DFT results

r²SCAN run on W3Ir5 [Amm2] finished: lowest zone-center optical phonon frequency (negative if imaginary) = 101.0 cm-1